Computed values

Task: estimate the r2SCAN result for Ti5Mn4 (#164) (remark: metallic, and in good metals electrons carry most of the heat).
Answer: B/G 1.47, longitudinal acoustic velocity 5.11 km/s, shear wave velocity 3.05 km/s, mean sound velocity v_m 3.38 km/s, T_Debye 410 K and theoretical minimum κ_L 1.0 W/m-K

Q: What does r²SCAN+U give for KNpO3 (#62)?
A: The energy above the ground-state hull is 25 meV atom⁻¹ and the density ρ is 6.76 g/cm3.